r2SCAN + transition-state theory run on hydrogen interstitial (H_i) in amorphous Ga2O3, 180-atom model no. 8 (remark: a learned potential made the glass; the activation energy is too high, to judge by measurements) finished: log10 of the pre-exponential factor of the diffusion coefficient in cm²/s, q = +1, from 100 to 400 °C = -1.4
DD-PBE0 + transition-state theory with r2SCAN prefactors run on amorphous indium gallium zinc oxide (In:Ga:Zn = 2:1:3 in atomic ratio) with interstitial hydrogen, 162-atom model no. 7 (remark: a learned potential made the glass; the activation energy is too high, to judge by measurements) finished: log10 of the pre-exponential factor of the diffusion coefficient in cm²/s, q = +1, from 100 to 400 °C = -1.8
r2SCAN + transition-state theory run on H interstitial in amorphous In-Zn-O (In:Zn = 1:2), 156-atom model no. 6 (remark: a learned potential made the glass; the activation energy is too high, to judge by measurements) finished: log10 of the pre-exponential factor of the diffusion coefficient in cm²/s, q = +1, from 100 to 400 °C = -0.7
HISS + transition-state theory with r2SCAN prefactors run on H interstitial in amorphous In-Zn-O (In:Zn = 1:3), 153-atom model no. 4 (remark: a learned potential made the glass; the activation energy is too high, to judge by measurements) finished: log10 of the pre-exponential factor of the diffusion coefficient in cm²/s, q = +1, from 100 to 400 °C = -1.0